Q: What does r2SCAN+rVV10 give for monoclinic C₁₂H₄Cl₄S₄ in P2₁/c?
A: The electron eff. mass (7° off the (100) normal) is 14 m_0, the me* along b is 32 m_0 and the effective electron mass at 7° to the c direction is 42 m_0.

Q: What does r2SCAN+rVV10 give for C2H10F10N2Np2 in C2/c?
A: The c-axis hole mass mh,c is 9.7 m_0 and the hole effective mass along [010] is 20 m_0.

Q: What does r2SCAN+rVV10 give for trigonal Cd₂SeS in P3m1?
A: The n-type DOS effective mass is 0.13 m_0, the 300 K effective density of conduction-band states NC is 1.2e+18 cm⁻³, the CB1–CB2 separation is 1.57 eV, the valence-band hole effective mass is 0.99 m_0, the density of states effective mass of holes is 1.7 m_0 and the 300 K effective density of valence-band states NV is 5.5e+19 cm⁻³.

Task: estimate the r2SCAN shifted to the HSE06 gap result for triclinic LiSrP₃O₉ in P1̄.
Answer: RI at 589 nm (vibration direction 30° from a) 1.58, 589 nm refractive index for polarization 42° off the c-axis 1.60 and refractive index n at 44° from [010] (λ = 589 nm) 1.62